Formula	Symmetry	Case	Functional	Remark	Result
alpha-quartz SiO<sub>2</sub>	-	substitutional C impurity at the O site complexed with a substitutional P impurity at the Si site, spin-polarized, total moment 2 μB at charge state +1 and 1 μB at charge state 0	r2SCAN + one-dimensional multiphonon theory with HSE06 coupling	from an extrapolated curve; other routes probably dominate; such values missed their lab check badly, and real capture can be far faster	electron capture cross-section σ<sub>n</sub> at 300 K via direct multiphonon emission, defect charge q = +1 before capture 3.1e-24 cm²
wurtzite ZnO	P6<sub>3</sub>mc, hexagonal	substitutional C impurity at the O site, spin-polarized, total moment 2 μB at charge state 0 and 1 μB at charge state -1	DD-r2SCAN + one-dimensional multiphonon theory with HSE06 coupling	such values missed their lab check badly, and real capture can be far faster	electron capture cross-section σ<sub>n</sub> at 300 K via direct multiphonon emission, defect charge q = 0 before capture 5.2e-17 cm²
wurtzite GaN	-	substitutional S impurity at the N site complexed with the N vacancy, spin-polarized, total moment 0 μB at charge state +2 and 1 μB at charge state +1	HISS + one-dimensional multiphonon theory with HSE06 coupling	the pair isn't bound at some charges; from an extrapolated curve; such values missed their lab check badly, and real capture can be far faster	electron capture cross-section σ<sub>n</sub> at 300 K via direct multiphonon emission, defect charge q = +2 before capture 2.1e-14 cm²
baddeleyite-type HfO<sub>2</sub>	-	substitutional Ti impurity at the Hf site complexed with interstitial N, spin magnetic moments of 1 and 0 μB in charge states -2 and -3, respectively, metastable in charge state -2	HSE06 + one-dimensional multiphonon theory	one charge is never the lowest (negative U); the same atoms are lower as another defect; such values missed their lab check badly, and real capture can be far faster	electron capture cross-section σ<sub>n</sub> at 300 K via direct multiphonon emission, defect charge q = -2 before capture 2e-23 cm²; electron capture cross-section σ<sub>n</sub> at 450 K via direct multiphonon emission, defect charge q = -2 before capture 3.7e-22 cm²; C<sub>n</sub> (300 K, direct multiphonon capture, defect charge q = -2 before capture) 1.8e-16 cm³/s; apparent activation energy for thermally activated electron capture, from σ<sub>n</sub>(T) near 300 K, capture at charge -2 0.18 eV
monoclinic ZrO<sub>2</sub>	-	substitutional Cu impurity at the Zr site, spin-polarized, total moment 2 μB at charge state +1 and 1 μB at charge state 0	DD-r2SCAN + one-dimensional multiphonon theory with HSE06 coupling	the same atoms are lower as another defect; the host also self-traps holes; from an extrapolated curve; near or past the s-wave limit, so it only shows fast capture; such values missed their lab check badly, and real capture can be far faster	direct MPE hole capture cross section at 300 K (initial charge 0) 3.5e-14 cm²
4H-SiC	-	substitutional Cl impurity at the C site complexed with interstitial H, at the k site of the C sublattice, magnetization 1 μB (charge state +1) and 0 μB (charge state 0), metastable geometry in charge state 0	HSE06 + one-dimensional multiphonon theory	depends on the cell's size; near or past the s-wave limit, so it only shows fast capture; such values missed their lab check badly, and real capture can be far faster	electron capture cross-section σ<sub>n</sub> at 300 K via direct multiphonon emission, defect charge q = +1 before capture 2.4e-13 cm²; electron capture cross-section σ<sub>n</sub> at 150 K via direct multiphonon emission, defect charge q = +1 before capture 4.5e-13 cm²; electron capture cross-section σ<sub>n</sub> at 450 K via direct multiphonon emission, defect charge q = +1 before capture 1.7e-13 cm²; C<sub>n</sub> (300 K, direct multiphonon capture, defect charge q = +1 before capture) 4.7e-06 cm³/s; apparent activation energy for thermally activated electron capture, from σ<sub>n</sub>(T) near 300 K, capture at charge +1 -0.02 eV
indium gallium zinc oxide (InGaZnO<sub>4</sub>)	P2/m, monoclinic	substitutional Sn impurity at the In site complexed with the Zn vacancy, ordered cation arrangement, at the In site with 6 O nearest neighbours, mean distance 2.19 Å, net magnetization 1 μB in charge state 0 and 0 μB in charge state -1	DD-r2SCAN + one-dimensional multiphonon theory with HSE06 coupling	one charge is never the lowest (negative U); the carrier changes its orbital on the way; such values missed their lab check badly, and real capture can be far faster	electron capture cross-section σ<sub>n</sub> at 300 K via direct multiphonon emission, defect charge q = 0 before capture 1.9e-19 cm²
alpha-Al2O3	R-3c	Bi on Al's site, net spin 1 μB at charge -1 and 0 μB at charge -2	HISS + one-dimensional multiphonon theory with HSE06 coupling	such values missed their lab check badly, and real capture can be far faster	electron capture cross-section σ<sub>n</sub> at 300 K via direct multiphonon emission, defect charge q = -1 before capture 1.4e-17 cm²
β-Ga<sub>2</sub>O<sub>3</sub>	C2/m, monoclinic	substitutional P impurity at the O site, oxygen site having 3 gallium neighbours, mean distance 1.91 Å, excess of spin-up over spin-down worth 1 μB at charge 0 and 0 μB at charge -1	r2SCAN + one-dimensional multiphonon theory with HSE06 coupling	one charge is never the lowest (negative U); the host also self-traps holes; other routes probably dominate; such values missed their lab check badly, and real capture can be far faster	direct MPE hole capture cross section at 300 K (initial charge -1) 2.1e-16 cm²
wurtzite AlN	P6<sub>3</sub>mc, hexagonal	substitutional O impurity at the N site complexed with interstitial H, spin magnetic moments of 0 and 1 μB in charge states +2 and +1, respectively, metastable in charge state +2	HISS + one-dimensional multiphonon theory with HSE06 coupling	one charge is never the lowest (negative U); the pair isn't bound at some charges; the carrier changes its orbital on the way; one vibration describes it poorly; from an extrapolated curve; near or past the s-wave limit, so it only shows fast capture; such values missed their lab check badly, and real capture can be far faster	electron capture cross-section σ<sub>n</sub> at 300 K via direct multiphonon emission, defect charge q = +2 before capture 1.7e-13 cm²
β-Si<sub>3</sub>N<sub>4</sub>	P6<sub>3</sub>/m, hexagonal	substitutional C impurity at the Si site complexed with the N vacancy, 3-fold Si-coordinated N site, mean distance 1.74 Å, total magnetic moment 0 μB for q = -1 and 1 μB for q = -2, metastable configuration for q = -2	HISS + one-dimensional multiphonon theory with HSE06 coupling	such values missed their lab check badly, and real capture can be far faster	electron capture cross-section σ<sub>n</sub> at 300 K via direct multiphonon emission, defect charge q = -1 before capture 9.4e-19 cm²
c-Si	-	substitutional Pt dopant complexed with a substitutional Te dopant, spin-polarized, total moment 1 μB at charge state +1 and 0 μB at charge state 0	HISS + one-dimensional multiphonon theory with HSE06 coupling	the spin is unsure; from an extrapolated curve; other routes probably dominate; such values missed their lab check badly, and real capture can be far faster	direct MPE hole capture cross section at 300 K (initial charge 0) 7.2e-21 cm²